DFT results

## trigonal CaYAu2Sn2 (P-3m1, #164), on the lattice of CaYCu2Sn2
r2SCAN+D3(BJ) results
theoretical Eg: 0.0 eV

## rhombohedral B7P4Sb3 (R3m, #160)
MACE-MPA-0 (machine-learned potential) results
mean atomic volume: 15 Å³ per atom

## orthorhombic MgZn4S4Te (Imm2, #44)
DFT-PBEsol results
E_form: -0.8 eV per atom

## TiCoNi2Ge2 (P4mm)
DFT-PBEsol results
lowest ω_opt(Γ) (< 0 if imaginary): 98.69 cm⁻¹

## monoclinic C9H14F6N2O4 (P2_1, #4)
SevenNet-0+D3(BJ) (machine-learned potential) results
bulk modulus: 11 GPa

## Y2NBi (P4/nmm)
DFT (r2SCAN) results
near-Fermi-level density of states (DOS, window half-width ≈ 0.2 eV): 0.069 states/eV per atom

## orthorhombic In4AlP4Sb (Imm2, #44), at 2 GPa
MGGAC results
remark: doubtful
hole effective mass (harmonic mean over directions): 0.300 m_e

## hexagonal Pd3InSn2 (P-6m2, #187), at 2 GPa
DFT-PBEsol results
near-Fermi-level density of states (DOS, window half-width ≈ 0.2 eV): 0.479 states/eV per atom

## tetragonal Mn2SnSe4 (I-42m, #121), on the lattice of Mn2GeSe4
DFT-PBEsol results
magnetic moment per atom: 0.0 μB/atom

## C6Cl4O2 (P21/c)
GW (G0W0 from r2SCAN) results
theoretical Eg: 4.2 eV

## trigonal InGa3Sb2As2 (P3m1, #156), +3.6% uniaxial strain along [1-100]
SG4 results
mean atomic volume: 27 Å³ per atom

## cubic LiSbF6 (Fm-3m, #225)
hybrid DFT (HSE06) results
remark: doubtful: it includes the strain energy of another functional's geometry
E_form: -2.6 eV per atom

## cubic RbKZnSe (F-43m, #216)
MS-B86bl results
mean atomic volume: 35 Å³ per atom

## NaHg2GaS4 (I-42m), +2.25% biaxial strain in the (001) plane, other dimensions held
DFT (r2SCAN) results
theoretical smallest valence-to-conduction band gap at the same k-point: 0.937 eV

## GeSnS2Se2 (Cm), on the lattice of TiSnS2Se2
HSE06+D3(BJ) results
theoretical Eg: 1.0 eV

## tetragonal TlLiHgTe2 (I-4m2, #119)
hybrid DFT (HSE06) results
theoretical Eg: 1.3 eV

## monoclinic WTiSn2Se8 (C2/m, #12), +1% biaxial strain in the (001) plane
DFT-PBEsol results
theoretical Eg: 0.0 eV

## cubic Ti2Ru6C (Fm-3m, #225)
DFT (LDA) results
mean atomic volume: 13 Å³ per atom

## cubic VAu3 (Pm-3m, #221), on the lattice of VRh3
PBEsol+DMFT results
max. long-lived d moment (PM state): 3.090 μ_B
largest equal-time local magnetic moment of any d shell: 3.334 μ_B

## orthorhombic TlAuSe (Cmcm, #63)
BEEF-vdW results
theoretical smallest valence-to-conduction band gap at the same k-point: 0.829 eV

## triclinic Zn4HgSeTe4 (P1, #1), +1.6% biaxial strain in the (001) plane
PET-MAD-S 1.6+D3(BJ) (machine-learned potential) results
mean atomic volume: 28 Å³ per atom

## rhombohedral Ba2LaTaO6 (R-3, #148), -1.5% biaxial strain in the (11-20) plane
DFT (r2SCAN) results
remark: doubtful: the cells may differ in a second way, such as a distortion that only some of them made, so their differences needn't come from the stated change
hole effective mass (harmonic mean over directions): 1.523 m_e
strain energy: 4.102 meV atom⁻¹
average in-plane stress (tensile positive): -2.874 GPa

## TaCdI4 (C2/m)
TASK results
remark: doubtful: a missing or small moment may come from starting with too little spin, or none
near-Fermi-level density of states (DOS, window half-width ≈ 0.2 eV): 0.615 states/eV per atom

## wurtzite BeO (P6_3mc, #186), +5.4% shear strain between [11-20] and [1-100]
HSE06+BSE results
lowest direct exciton binding energy: 0.648 eV
energy of the first bright exciton: 8.834 eV
refractive index n at 589 nm with electron-hole interaction: 1.792
experimental value: unstrained BeO (bromellite, P63mc): refractive index 1.728 (single crystal, birefringent); unstrained BeO (wurtzite, P63mc): exciton binding energy 0.175 eV